At the GGA-PBEsol level, rhombohedral F6INa in R-3 shows a formation energy per atom of -1.9 eV atom⁻¹. According to HSE, Ca2AlNO2 in Cmc21 has a formation energy per atom of -2.4 eV atom⁻¹.